Calculated properties

At the transition-state theory on r2SCAN+rVV10 level, HfCl4 adsorbed on a full inhibitor layer of bis(dimethylamino)dimethylsilane (bound by SiMe2(NMe2)2 + H* → SiC4H12N* + C2H7N; 3.1 per nm²) on a-Ta2O5 with an OH site density of 4.7 sites/nm² (A = 1.27 nm² per cell) (remark: not checked against measurements; one patch of a glass that a learned potential made; the slab has a lower form; with estimated vibrations) shows a log10 k_des (k_des in s⁻¹) for desorption of the intact molecule at 150 °C of 12.6.